According to rev-vdW-DF2, splitting of chemisorbed Ru(CH3CH) into a ruthenium adatom and adsorbed CH3CH on Ru(10-15) has a r(Ru···C) of the scissile bond in the transition structure of 3.08 Å, a magnitude of the TS imaginary frequency with the slab atoms held fixed of 93 cm^-1, a Q_ads^TS (Bader, net) of -0.39 e and a ΔZPE‡ (forward) of -0.02 eV.